Computed values

| crystal | theory | remark | ΔE_form with CH4, H2O and H2 gases as the energy reference [eV] |
|---|---|---|---|
| cyclo-C(CH2CH3)(O)CCCHCH_ads at the Ru(10-15) surface | r2SCAN+rVV10//rev-vdW-DF2 | the same calculation in rev-vdW-DF2 missed its lab check | 6.58 |